Computed values

compound  symmetry  case  method  remark  conduction-band effective mass [m₀]
ordered ZnS₀.₅Se₀.₅  #8  uniaxially strained by +1% along [100]  DFT-LDA  -  0.13
GaO₆Y₃  #36  -1% equibiaxial strain in (001)  DFT (PBEsol)  -  0.46
Cl₂CrF  #71  -1% equibiaxial strain in (001)  r²SCAN+rVV10  doubtful  1.22
Hg4Se3S  Cc  -  DFT-LDA  -  0.28
Ca₂Sb₂SeSr₂  #139  -  r2SCAN meta-GGA  -  0.30
AlGaIn₄P₆  #8  -  DFT (PBEsol)  -  0.09
CBr4  I-42m  at 2 GPa  HISS+SOC  -  0.94
LiMgFeO3  Imm2  -  r²SCAN-L  doubtful  3.23
Mo₃S₂Se₄  #8  -  GFN1-xTB (tight binding)  doubtful  0.85
strontium hafnium oxide  #63  uniaxially strained by -2% along [100]  DFT (PBEsol)  -  0.54
AsO2  C2/m  -  r²SCAN+D3(BJ)  -  0.80
Bi2InS4I  C2/m  -1.5% biaxial strain in the (001) plane  DFT (PBEsol)  -  0.35
C2H2N4O12  P21/c  -2.4% biaxial strain in the (010) plane  HSE06+D3(BJ)  -  6.16
GePb₄Se₅  #79  -  DFT (PBEsol)  -  0.39
SnGeSi4N8  Pm  -0.5% uniaxial strain along [100]  GFN1-xTB (tight binding)  -  1.53
BiFTe  #156  -  PBEsol+D3(BJ)  doubtful: it relaxed to a cell whose proportions differ from the given one's by over 8%  0.19
AcLaSeTe₃Tl₂  #12  -0.5% equibiaxial strain in (001)  HSE06 hybrid DFT  -  0.64
CdPb₃S₂Se₂  #160  -  TASK  doubtful  0.26
NOSb  #24  uniaxially strained by -4.5% along [001], zero transverse strain  DFT (PBEsol)  -  0.40
ZnBiAlSeTe3  P1  -  r2SCAN meta-GGA  -  0.30
C₃H₅N₉  #2  +1% equibiaxial strain in (001)  HISS  -  1.99
wurtzite beryllium monoxide  #186  -  MS1  -  0.58
chalcopyrite AgGaS2  I-42d  -  HSE06 hybrid DFT  -  0.19
FPS₃  #7  -  rev-vdW-DF2  -  1.42